Computed values

When interfacial Mn in the Ir(111)/two-layer graphene coincidence supercell (lowest-energy site, 0.83 nm² per solute atom, 13:16 surface-cell supercell match, 13.9° in-plane twist, strain of -0.5% and -0.5% applied to graphene) is calculated with r2SCAN+rVV10 (remark: an idealized interface, with no sites tried inside the graphene), the r_min(Mn–Ir) measured from the solute is 2.65 Å, the Mn solute charge from Bader analysis is 1.04 e, the Hirshfeld magnetic moment of the Mn solute is 3.40 μ_B and the Voronoi cell volume of the Mn solute is 13.7 Å^3.
We ran r2SCAN on MgZnO2 (Pmc2₁) with In replacing 3.12% of the Mg atoms, a dopant density of 6.6×10²⁰ cm⁻³ (atomically ordered alloy, neutral dopants on a regular lattice, r2SCAN cell of the dopant-free crystal, SOC off) (remark: not checked against measurements) and found that its number of conduction-band electrons per donor is 1.